Simulation summary

At the HSE06 (relaxed in HSE06) level, interstitial H in amorphous SnO2 (156-atom sample no. 1) (remark: a learned potential made the glass; not checked against measurements; the RPA puts such levels lower in energy) shows a charge transition level ε(+1/-1) below the CBM using the lowest-energy site of each charge state (-1 state restricted to the hydride) of -1.25 eV and an E_CBM − ε(+1/-1), each charge state in its own ground-state site of -0.53 eV.
According to HSE06 (relaxed in HSE06), interstitial H in amorphous Sn-Zn oxide (Sn:Zn = 1:2) (154-atom sample no. 5) (remark: a learned potential made the glass; not checked against measurements; the RPA puts such levels lower in energy) has a charge transition level ε(+1/-1) below the CBM using the lowest-energy site of each charge state (-1 state restricted to the hydride) of -0.70 eV and an E_CBM − ε(+1/-1), each charge state in its own ground-state site of -0.04 eV.
According to HISS, Cl on O's site in amorphous In-Ga oxide (In:Ga = 1:1) (at an O site originally bonded to Ga at 1.88 Å, Ga at 1.90 Å, In at 2.18 Å) (remark: a learned potential made the glass; not checked against measurements; one site in one model; one of its charges may have a lower form; may include the glass's own relaxation) has a (+1/−1) transition level below the conduction band of -0.38 eV.
According to HSE06, Fe on B's site in free-standing monolayer h-BN (remark: the conduction band edge is a weakly bound state; such values missed their lab check) has a (+1/0) donor level below the conduction band of 6.05 eV and a (0/−1) acceptor level below the conduction band of 2.04 eV.
At the HISS level, substitutional H on an O site in a-In₂O₃ (150-atom supercells) (mean over sites) (remark: a learned potential made the glass; not checked against measurements; leaves out sites that trap nothing, so probably too deep for the whole film; some of its traps are shallow in r2SCAN, and may ionise in a larger cell) shows a (+1/−1) transition level below the conduction band of -1.05 eV and a position of the +1/-1 charge-state transition below the conduction band bottom, once each charge state has taken any downhill hop of -1.16 eV.
At the HSE06 level, oxygen vacancy in amorphous In–Ga–Zn–O (In:Ga:Zn = 5:1:3) (168-atom sample no. 2) (remark: a learned potential made the glass; not checked against measurements; the RPA puts such levels lower in energy) shows an E_CBM − ε(+2/0), each charge state in its own ground-state site of -0.56 eV.
According to HSE06 (relaxed in HSE06), the N-for-O substitution in amorphous Ga-Zn oxide with 1 Ga to every 1 Zn (at an O site originally bonded to Ga at 1.85 Å, Ga at 1.89 Å, Zn at 1.97 Å) (remark: a learned potential made the glass; not checked against measurements, and a related check on crystals missed; one site in one model; includes a lasting rearrangement of the glass) has a (0/−1) acceptor level below the conduction band of 1.64 eV, a (+1/−1) transition level above the valence band of 1.18 eV and a (0/−1) acceptor level above the valence band of 1.23 eV.
At the HSE06 level, the Ti interstitial in tetragonal tin monoxide (remark: an unsure finite-size correction; a lower state may be missing; less sure for a partly filled d or f shell; a charge may not be stable; this method missed its lab check) shows a (+2/+1) double donor level below the conduction band of 0.10 eV.
According to r²SCAN, the Cl-for-O substitution in amorphous In-Ga oxide with 3 In to every 1 Ga (at an O site originally bonded to In at 2.15 Å, In at 2.16 Å, In at 2.17 Å, In at 2.21 Å) (remark: a learned potential made the glass; not checked against measurements; one site in one model; one of its charges may have a lower form; includes a lasting rearrangement of the glass; in a larger cell the conduction band may take its electrons) has a (+1/−1) transition level below the conduction band of -1.27 eV.
At the HSE06 (relaxed in HSE06) level, amorphous indium zinc oxide (In:Zn = 2:1 in atomic ratio) with interstitial oxygen (at a site where it rests at charge 0 as a peroxide ion, with O bonded to In at 2.16 Å, In at 2.36 Å, In at 2.43 Å, In at 2.57 Å, and O bonded to In at 2.20 Å, In at 2.31 Å) (remark: a learned potential made the glass; not checked against measurements, and a related check on crystals missed; one site in one model; a lower form of another sort isn't counted) shows a (−1/−2) double acceptor level below the conduction band of 1.10 eV and a (−1/−2) double acceptor level above the valence band of 0.90 eV.
At the DD-PBE0 level, interstitial O in amorphous In-Ga-Zn-O with an In:Ga:Zn atomic ratio of 1:3:2 (at a site where it rests at charge 0 as a peroxide ion, with O bonded to Ga at 1.94 Å, Ga at 2.12 Å, and O bonded to Zn at 2.02 Å, Ga at 2.16 Å, Zn at 2.19 Å) (remark: a learned potential made the glass; not checked against measurements, and a related check on crystals missed; a single hole may be bound too weakly; one site in one model; a lower form of another sort isn't counted) shows a (0/−1) acceptor level below the conduction band of 1.90 eV, a (−1/−2) double acceptor level below the conduction band of 2.50 eV, a (0/−1) acceptor level above the valence band of 2.02 eV and a (−1/−2) double acceptor level above the valence band of 1.42 eV.
At the HSE06 level, amorphous gallium zinc oxide (Ga:Zn = 5:1 in atomic ratio) with interstitial oxygen (at a site where it rests at charge 0 as a peroxide ion, with O bonded to Ga at 1.89 Å, and O bonded to Ga at 1.93 Å, Ga at 1.96 Å) (remark: a learned potential made the glass; not checked against measurements, and a related check on crystals missed; a single hole may be bound too weakly; one site in one model; a lower form of another sort isn't counted) shows a (0/−1) acceptor level below the conduction band of 0.84 eV, a (−1/−2) double acceptor level below the conduction band of 2.09 eV and a (−1/−2) double acceptor level above the valence band of 1.23 eV.
At the HISS level, amorphous indium titanium oxide (In:Ti = 5:1 in atomic ratio) with interstitial hydrogen (155-atom sample no. 5) (remark: a learned potential made the glass; not checked against measurements) shows a charge transition level ε(+1/-1) below the CBM using the lowest-energy site of each charge state (-1 state restricted to the hydride) of -0.57 eV and an E_CBM − ε(+1/-1), each charge state in its own ground-state site of -0.31 eV.
According to r²SCAN, Cl on O's site in amorphous In-Zn oxide (In:Zn = 1:5) (at an O site originally bonded to In at 2.04 Å, In at 2.08 Å, In at 2.13 Å) (remark: a learned potential made the glass; not checked against measurements; one site in one model; the ion has left its site, so it's more like an interstitial near a neutral vacancy; in a larger cell the conduction band may take its electrons) has a (+1/−1) transition level below the conduction band of -0.70 eV.
At the HSE06 (relaxed in HSE06) level, F_O in a-InGaZnO₄ (cooling rate 270 K/ps) (at an O site originally bonded to Ga at 1.80 Å, In at 2.16 Å, In at 2.17 Å) (remark: a learned potential made the glass; not checked against measurements; one site in one model; one of its charges may have a lower form; includes a lasting rearrangement of the glass) shows a (+1/−1) transition level below the conduction band of -0.40 eV.
At the DD-PBE0 level, the F-for-O substitution in amorphous Ga-Zn oxide with 1 Ga to every 2 Zn (at an O site originally bonded to Ga at 1.77 Å, Zn at 1.90 Å, Zn at 1.96 Å) (remark: a learned potential made the glass; not checked against measurements; one site in one model; the ion has left its site, so it's more like an interstitial near a neutral vacancy) shows a (+1/−1) transition level below the conduction band of 0.07 eV.